First-principles data

compound & symmetry & case & observed & theory & result \\
\hline
Sc2InN (scandium indium nitride) & P6_3/mmc, #194 & (10-10) surface plane & - & DFT-PBEsol & work function Φ 3.54 eV \\
orthorhombic LaTiO3 & Pnma & - & - & r2SCAN+rVV10 & G 73 GPa; Young's modulus 191 GPa \\
PbPd3P16F48 & I-4m2 & - & - & hybrid DFT (HSE06) & calculated electronic band gap 1.59 eV \\
CrAs & F-43m & - & CrAs (B31 (MnP type), Pnma): density 6.81 g/cm³ & r2SCAN+rVV10 & crystal density 4.75 g/cm³; cohesive energy of the solid 3.37 eV per atom; N(EF) 0.382 per eV per atom \\
MnCo & R-3m & no spin & - & DFT (r2SCAN) & volume 10.2 Å³ per atom \\
Bi2WO6 & C2/m & - & - & DD-r2SCANH with spin-orbit coupling & Eg^dir − Eg (DD-r2SCANH) 0.23 eV \\
Hf-Mn-Zn compound Hf5MnZn4 & P4/mmm, #123 & - & - & DFT (r2SCAN) & magnetic moment per atom 0.00 μB/atom \\
Rb3AsS4 & Pnma, #62 & - & - & DFT (r2SCAN) & magnetic moment per atom 0.00 μB/atom \\
FeCoGe4 (iron cobalt germanide) & P4/nmm, #129 & - & - & DFT (r2SCAN) & crystal density 7.09 g/cm³; cohesive energy of the solid 3.85 eV per atom \\
Zr3CP & Cmcm & - & - & DFT (r2SCAN) & crystal density 6.31 g/cm³; energy relative to the most stable decomposition products -37 meV atom⁻¹; cohesive energy of the solid 6.79 eV per atom; N(EF) 0.38 per eV per atom \\
MgCN2 (01-12) surface & R-3m, #166 & - & - & r2SCAN+rVV10 & electron affinity χ from a semilocal functional 1.38 eV; ionisation potential from a semi-local functional 5.62 eV \\
CoMoSeO6 & P2_1, #4 & - & - & r2SCAN+U+rVV10 & crystal density 4.98 g/cm³; energy relative to the most stable decomposition products 45 meV atom⁻¹ \\
CsCdP (cesium cadmium phosphide) & P6_3/mmc, #194 & - & - & the study of doping limits (r2SCAN+rVV10, against HSE06's band edges) & p-type doping limit relative to the valence band maximum -0.40 eV; n-type doping limit below the conduction band minimum -0.63 eV; lower of the n-type and p-type doping limits -0.63 eV \\
Ag2MgSiS4 & I-42m, #121 & - & - & HSE06+D3 & magnetic moment per atom 0.00 μB/atom \\
CdAl4O7 (cadmium aluminum oxide) & C2/c, #15 & - & - & hybrid DFT (HSE06) & E_form -2.80 eV per atom \\
Ag2MgO4 (silver magnesium oxide) & I4_1/amd, #141 & (103) surface plane & - & r2SCAN+U+rVV10 & γ_surf 1.07 J/m² \\
Ba2PBr & R-3m, #166 & - & - & hybrid DFT (HSE06) & calculated Eg^dir 1.88 eV; calculated fundamental gap including spin–orbit effects 1.86 eV \\
C2S2F4 & Pbca & - & - & HSE06+D3 & magnetic moment per atom 0.00 μB/atom \\
BeCdSi2P4 & I-4, #82 & - & - & hybrid DFT (HSE06) & calculated Eg^dir 2.07 eV; calculated fundamental gap including spin–orbit effects 2.01 eV; crystal density 3.32 g/cm³; energy relative to the most stable decomposition products 51 meV atom⁻¹ \\
Ca3TeO6 & P2_1/c, #14 & - & - & HSEsol & magnetic moment per atom 0.00 μB/atom \\
Ti2WSi2 & P4/mbm & - & - & DFT-PBEsol & crystal density 7.73 g/cm³; energy relative to the most stable decomposition products -39 meV atom⁻¹; N(EF) 0.35 per eV per atom \\
Tl4SiS4 & Cc, #9 & - & - & G0W0@r2SCAN (with r2SCAN's spin-orbit coupling added) & calculated minimum direct band gap (G0W0+SOC) 3.00 eV; lowest direct bandgap relative to the fundamental bandgap (one-shot GW with spin-orbit interaction) 0.31 eV \\
Ca-Sc-Bi compound CaScBi & I4/mmm, #139 & (001) surface plane & - & DFT-PBEsol & γ_surf 0.44 J/m² \\
Sc2MgO (scandium magnesium oxide) & R-3m, #166 & He_i center & - & DFT (r2SCAN) & binding energy of a single interstitial He atom -1.87 eV; change in cell volume induced by one extra helium atom 5.8 Å^3; Δμ_tot of the cell upon incorporation of a single He atom 0.00 Bohr magnetons \\
SrCo2O4 (strontium cobalt oxide) & P2_1/m, #11 & - & - & hybrid DFT (HSE06) & calculated Eg^dir 2.73 eV; calculated fundamental gap including spin–orbit effects 2.74 eV \\
Cr-Al compound CrAl6 & Cmcm, #63 & - & - & revTPSS & crystal density 3.27 g/cm³; N(EF) 0.50 per eV per atom \\
Ce-Rh-Zn compound CeRhZn2 & Cmcm, #63 & (110) surface plane & - & DFT (r2SCAN) & γ_surf 1.35 J/m² \\
Te2SeO7 & Pmn2_1, #31 & - & - & DFT (r2SCAN) & B0 28 GPa \\
HT-TiPtGe & Pnma & - & - & DFT (r2SCAN) & G 80 GPa; Young's modulus 210 GPa \\
Hf-Mo-Fe compound Hf9Mo4Fe & P6_3/mmc, #194 & - & - & DFT (r2SCAN) & volume 19.5 Å³ per atom \\
CuInSnSe4 & I-4 & temperature: 300, doping: 20 & - & a constant relaxation time in r2SCAN with spin-orbit coupling & n-type Seebeck coefficient S (CRTA, n = 10²⁰ cm⁻³, T = 300 K) -27 μV K⁻¹; CRTA Seebeck coefficient α at a p-type carrier density of 10²⁰ cm⁻³ and 300 K 218 μV K⁻¹ \\
Fe-Ni compound Fe8Ni & I4/mmm, #139 & (310) surface plane & - & DFT (r2SCAN) & γ_surf 2.57 J/m² \\